Q: What does rev-vdW-DF2 give for Ti3Mo2Rh [P4/mmm]?
A: The density of states within about 0.2 eV of the Fermi energy is 0.963 states/eV per atom.

Task: estimate the HISS result for RuTiCN [Pmm2, #25].
Answer: density of states within about 0.2 eV of the Fermi energy 0.347 states/eV per atom and ⟨vF⟩ 2.828 10⁵ m/s